formula, symmetry, theory, result
C10H11BrO, P21, r²SCAN+rVV10, V_zz at the O nucleus -17.0 ×10²¹ V/m²; asymmetry parameter of the electric field gradient at O 0.89; magnitude of C_Q(O) 10.6 MHz; highest ν_NQR(O) 2.84 MHz; V_zz at the Br nucleus 67.8 ×10²¹ V/m²; asymmetry parameter of the electric field gradient at Br 0.06
ordered Sr₀.₅Ca₀.₅Mg₂Pt, Amm2, DFT-r2SCAN, V_zz at the Sr nucleus 6.05 ×10²¹ V/m²; asymmetry parameter of the electric field gradient at Sr 0.86; magnitude of C_Q(Sr) 44.7 MHz; highest ν_NQR(Sr) 6.97 MHz; V_zz at the Ca nucleus 3.18 ×10²¹ V/m²; asymmetry parameter of the electric field gradient at Ca 0.84
Sc₄Rh₇Si₆, Im3̄m, DFT-r2SCAN, V_zz at the Sc nucleus 6.21 ×10²¹ V/m²; asymmetry parameter of the electric field gradient at Sc 0.00; magnitude of C_Q(Sc) 33.0 MHz; highest ν_NQR(Sc) 7.08 MHz; V_zz at the Si nucleus 1.00 ×10²¹ V/m²; asymmetry parameter of the electric field gradient at Si 0.00
CdAs, Pbca, DFT-r2SCAN, V_zz at the Cd nucleus 11.2 ×10²¹ V/m²; asymmetry parameter of the electric field gradient at Cd 0.89; V_zz at the As nucleus 15.6 ×10²¹ V/m²; asymmetry parameter of the electric field gradient at As 0.16; magnitude of C_Q(As) 117 MHz; highest ν_NQR(As) 58.7 MHz
KPaO₂Se, P4mm, DFT-r2SCAN, V_zz at the K nucleus 2.43 ×10²¹ V/m²; asymmetry parameter of the electric field gradient at K 0.00; magnitude of C_Q(K) 3.54 MHz; highest ν_NQR(K) 1.77 MHz; V_zz at the Pa nucleus 55.2 ×10²¹ V/m²; asymmetry parameter of the electric field gradient at Pa 0.00
Nb₂RhZn, Pmmm, DFT-r2SCAN, V_zz at the Nb nucleus -3.43 ×10²¹ V/m²; asymmetry parameter of the electric field gradient at Nb 0.67; magnitude of C_Q(Nb) 26.5 MHz; highest ν_NQR(Nb) 4.25 MHz; V_zz at the Rh nucleus -1.78 ×10²¹ V/m²; asymmetry parameter of the electric field gradient at Rh 0.80
GeSi₂As₄, I4̄2m, DFT-r2SCAN, V_zz at the Ge nucleus -0.72 ×10²¹ V/m²; asymmetry parameter of the electric field gradient at Ge 0.00; magnitude of C_Q(Ge) 3.39 MHz; highest ν_NQR(Ge) 0.565 MHz; V_zz at the Si nucleus 0.21 ×10²¹ V/m²; asymmetry parameter of the electric field gradient at Si 0.00
AgCuF₄, I4/mcm, r²SCAN+U, V_zz at the Ag nucleus 9.66 ×10²¹ V/m²; asymmetry parameter of the electric field gradient at Ag 0.00; V_zz at the Cu nucleus -17.0 ×10²¹ V/m²; asymmetry parameter of the electric field gradient at Cu 0.05; magnitude of C_Q(Cu) 90.6 MHz; highest ν_NQR(Cu) 45.3 MHz
BaPd₃In₅, Cmcm, DFT-r2SCAN, V_zz at the Ba nucleus 0.24 ×10²¹ V/m²; asymmetry parameter of the electric field gradient at Ba 0.83; magnitude of C_Q(Ba) 1.35 MHz; highest ν_NQR(Ba) 0.751 MHz
Mn₃Sn, Pm3̄n, DFT-r2SCAN, V_zz at the Mn nucleus -5.72 ×10²¹ V/m²; asymmetry parameter of the electric field gradient at Mn 0.00; magnitude of C_Q(Mn) 45.6 MHz; highest ν_NQR(Mn) 13.7 MHz; V_zz at the Sn nucleus 2.89 ×10²¹ V/m²; asymmetry parameter of the electric field gradient at Sn 0.25
Zr4NiAg, P4/mcc, DFT-r2SCAN, V_zz at the Zr nucleus -5.39 ×10²¹ V/m²; asymmetry parameter of the electric field gradient at Zr 0.92; magnitude of C_Q(Zr) 23.0 MHz; highest ν_NQR(Zr) 6.15 MHz; V_zz at the Ni nucleus 1.74 ×10²¹ V/m²; asymmetry parameter of the electric field gradient at Ni 0.00
CuMnSb₂Se₅, Cmc2₁, r²SCAN+rVV10, V_zz at the Cu nucleus -1.30 ×10²¹ V/m²; asymmetry parameter of the electric field gradient at Cu 0.97; magnitude of C_Q(Cu) 6.92 MHz; highest ν_NQR(Cu) 3.97 MHz; V_zz at the Mn nucleus -1.05 ×10²¹ V/m²; asymmetry parameter of the electric field gradient at Mn 0.63